DFT results

ordered Cs0.6Na0.4Br (space group I4/mmm, tetragonal); PET-MAD-S 1.6 (machine-learned potential); volume: 40.7 Å³/atom
TlNaSb2Te4 (space group C2/m, monoclinic); PBEsol; lattice constant a: 15.41 Å; lattice constant b: 4.389 Å; lattice constant c: 7.595 Å; density: 6.432 g/cm³; mean distance to the nearest neighbour: 3.088 Å; β of the conventional cell: 99.39 °
CdY2P2Br2 (space group R3m, rhombohedral), +1.5% (0001) biaxial strain, out-of-plane dimension fixed; PBE; calculated band gap: 0.45 eV
NaTlO (space group P63mc); LDA; calculated band gap: 0.82 eV
AlNiLi2O4 (space group C2/m, monoclinic), +1.5% (001) biaxial strain; PBE; density of states within about 0.2 eV of the Fermi level: 0.204 states/eV per atom; spin polarisation near the Fermi level: 99.99 %; largest spin moment on one atom: 0.769 μB
CdHgCo4O8 (space group F-43m); PBEsol (remark: doubtful); hole mass (harmonic mean over directions): 5.373 m_e
TiS2 (space group P-3m1), +2.4% biaxial strain in the (0001) plane; GFN1-xTB (tight binding) (remark: doubtful: it relaxed to a cell whose proportions differ from the given one's by over 8%; without LO-TO splitting); highest zone-center phonon: 303 cm-1
NiPdPtFe9 (space group Amm2, orthorhombic), -1.5% (100) biaxial strain; PBEsol; longest distance from Fe to its first shell of neighbours: 2.629 Å; strain normal to the (100) plane: 2.428 %
AlCuC2O6 (space group R-3, rhombohedral); MACE-MPA-0 (machine-learned potential); lowest optical phonon at the zone centre (negative if imaginary): 86.65 cm⁻¹
HfTiTa2Si4 (space group Pmm2); r2SCAN+rVV10 (remark: doubtful: it includes the strain energy of another functional's geometry); formation energy: -0.34 eV/atom
Sn2CdAg5 (space group Pmm2, orthorhombic); optB88-vdW (remark: doubtful: it includes the strain energy of another functional's geometry); formation energy: 0.03 eV/atom
Sn3SO6 (space group P21/m, monoclinic); LDA; calculated smallest direct gap: 2.201 eV
ordered TiSi0.5Ge0.5 (space group Pmmm, orthorhombic), -1.2% (100) biaxial strain; PBE; volume: 15.2 Å³/atom
TiTaO4 (space group P-421m, tetragonal); MACE-MPA-0 (machine-learned potential) (remark: without LO-TO splitting); highest zone-center phonon: 663 cm-1
Ti2CoP2Cl2 (space group Cm, monoclinic); PET-OMat-S (machine-learned potential); formation energy: -0.93 eV/atom
Os4Al13 (space group C2/m, monoclinic); PBEsol; volume: 15.2 Å³/atom
Sc2MgGeO6 (space group P21/c, monoclinic), pressure: 5 GPa; r2SCAN+D3(BJ); calculated band gap: 5.10 eV
TcO3 (space group Pm-3m, cubic); PET-MAD-S 1.6 (machine-learned potential); bulk modulus: 227 GPa
Ni2TiSrSb2 (space group R3m, rhombohedral); PBE; formation energy: -0.60 eV/atom
Ag5Ir5YNa (space group Cmm2, orthorhombic); PET-MAD-S 1.6 (machine-learned potential); volume: 18.7 Å³/atom
Pb6Zn2S3Se5 (space group Pm); HSE06@PBE; calculated smallest direct gap: 1.077 eV
NaLiCu2Se2 (space group P4mm), +1.5% uniaxial strain along [001]; MACE-MPA-0 (machine-learned potential) (remark: without LO-TO splitting); highest zone-center phonon: 216 cm-1
Al4SbP3 (space group P-43m); PBE; volume: 23.0 Å³/atom
AgK2SbS4 (space group Fddd, orthorhombic); r2SCAN; density: 3.123 g/cm³; mean distance to the nearest neighbour: 2.626 Å; lattice constant a: 6.390 Å; lattice constant b: 13.45 Å; lattice constant c: 21.58 Å; mean distance from the Sb site to its 4 nearest neighbours: 2.349 Å
ordered Zn2Sn0.5Si0.5O4 (space group I-4, tetragonal); r2SCAN; calculated band gap: 2.34 eV
ordered MoS1.5Se0.5 (space group Pmm2, orthorhombic), +1.2% (010) biaxial strain; GFN1-xTB (tight binding) (remark: doubtful: it relaxed to a cell whose proportions differ from the given one's by over 8%); calculated smallest direct gap: 0.780 eV
RbN2 (space group I4/mmm, tetragonal), +1.5% (100) biaxial strain, out-of-plane dimension fixed; PBEsol (remark: without LO-TO splitting); highest zone-center phonon: 1956 cm-1
Nb5HfN6 (space group P-31m, trigonal); MACE-MPA-0 (machine-learned potential); volume: 11.1 Å³/atom
Hf3Ge2 (space group P4/mbm, tetragonal), -3% (110) biaxial strain; r2SCAN; lattice constant a: 7.095 Å; lattice constant c: 3.591 Å; density: 12.52 g/cm³; mean distance to the nearest neighbour: 2.667 Å; shortest distance from Ge to its first shell of neighbours: 2.534 Å; longest distance from Ge to its first shell of neighbours: 2.830 Å [measured: unstrained Hf3Ge2 (U3Si2 type, P4/mbm): a = 7.06, c = 3.72 Å]
AlFeBi2O6 (space group R3, rhombohedral), +3% (0001) biaxial strain, out-of-plane dimension fixed; r2SCAN (remark: not the ground state; doubtful: two programs disagree under PBEsol); electron effective mass: 2.54 m_e
GeF2 (space group Pnma), -1.5% biaxial strain in the (001) plane; PBE+D3(BJ); lattice constant a: 8.307 Å; lattice constant b: 5.258 Å; lattice constant c: 4.433 Å; density: 3.795 g/cm³; mean distance to the nearest neighbour: 1.903 Å; shortest distance from Ge to its first shell of neighbours: 1.860 Å [measured: unstrained GeF2 (orthorhombic, P212121): density = 3.64 g/cm³ (298 K)]
MoHfO5 (space group Pmn21, orthorhombic), +2.4% strain along [010], no Poisson relaxation; PBE; hole mass (harmonic mean over directions): 1.666 m_e; uniaxial stress, positive in tension: 6.324 GPa